Computed values

Formula, Functional, Result
P2/c GdTaO4(010) on I41/amd HfSiO4(110), r2SCAN+rVV10, work of separation 1.26 J m⁻²; d_min (film–substrate) 2.05 Å; interface dipole (ID) -0.467 eV
"Zr2Si(211) (I4/mcm) covered by Ta2C(0001) (P-3m1), lattice match 2", r2SCAN+rVV10, work of separation 4.47 J m⁻²; d_min (film–substrate) 2.55 Å; Φ(Ta2C) − Φ(Zr2Si) 0.992 eV